Computed values

According to r2SCAN+rVV10, Tl4Sn2SiO11P2 (P21, monoclinic) has a volume per atom of 17.8 A^3/atom.